First-principles data

Within PBEsol, δ′-NbN (P6$_3$/mmc) (biaxial ε$_∥$ = +1.6%, (0001) plane) is found to have a density of states within about 0.2 eV of the Fermi energy of 0.223 states/eV per atom, an average Fermi velocity of 4.865 10⁵ m/s, a strain-induced change in total energy of 12.20 meV per atom and a ⟨σ$_∥$⟩ (tension positive) of 11.24 GPa.

Within PBEsol, Ru$_2$FeV (Fm-3m) is found to have an atomic volume of 12.9 Å3/atom.

YAl$_3$Te$_4$ (I422) was studied in r2SCAN, where its formation energy from the elements equals -0.42 eV per atom.

In the lab, unstrained SiC (6H, P63mc) shows an electron mass of 0.61 m_e. moissanite-6H (SiC) (biaxial ε$_∥$ = +2.4%, (11-20) plane) was studied in GFN1-xTB (tight binding), where its electron effective mass equals 0.60 m_0.

Ba2ZrTiO6 (Pmm2) (-0.75% biaxial strain in the (001) plane) was studied in rigid-ion Morse (force field) (remark: doubtful), where its atomic volume equals 13.7 Å3/atom.

Within LDA, an atomically thin sheet of SnBi$_2$Te$_4$ is found to have a frequency of the lowest Γ-point optical mode (negative values denote imaginary frequencies) of 28.61 cm-1.

rock salt RbF ((110)-plane biaxial strain: -3%, cell clamped out of plane) was studied in PBEsol (remark: doubtful), where its reciprocal of the direction-averaged inverse hole effective mass equals 2.674 m_0.

HfW$_2$N$_3$ (P2/m) (same cell size and shape as HfNb$_2$N$_3$) was studied in r2SCAN, where its average distance from each atom to its closest neighbor equals 2.155 Å and its ⟨d$_{NN}$⟩ (W site, 6-fold coordination) equals 2.220 Å.

Within PW91, Ti$_3$Nb$_3$Al$_2$C$_4$ (P-3m1) is found to have a formation energy from the elements of -0.76 eV per atom.

ordered Ta$_{0.5}$Nb$_{0.5}$N (Cm) was studied in PET-OMAD-S (machine-learned potential), where its atomic volume equals 11.3 Å3/atom.

Within r2SCAN, Sr$_2$HfSnO$_6$ (P4/mmm) (pressure: 5 GPa) is found to have an electron effective mass of 0.34 m_0.

Within PBEsol, Co$_3$Au (Pm-3m) (+3% [111] uniaxial strain) is found to have a density of states within about 0.2 eV of the Fermi energy of 1.075 states/eV per atom, an average Fermi velocity of 3.221 10⁵ m/s, a spin polarisation in the vicinity of the Fermi level of -74.58 %, a maximum site-projected spin moment of 1.802 μ_B, a strain-induced change in total energy of 11.30 meV per atom and a uniaxial tensile stress (negative in compression) of 9.703 GPa.